DFT results

1. SiC(11-20) surface [R3m, no. 160], 4.6 Å thick: revPBE work function 4.9 eV [observed: SiC (phase not stated): work function 3.5 eV (thermionic emission)]